Simulation summary

Compound	Space group	Theory	Direct–fundamental bandgap difference ΔE_g (PBEsol-1/2) [eV]
Ba₄TiP₄	P-43n	PBEsol-1/2	0.00
orthorhombic BaZn₂As₂	-	PBEsol-1/2	0.00
β-Si₃N₄	P6₃/m	PBEsol-1/2	0.13
BaGa₂As₂	P2₁/c	PBEsol-1/2	0.12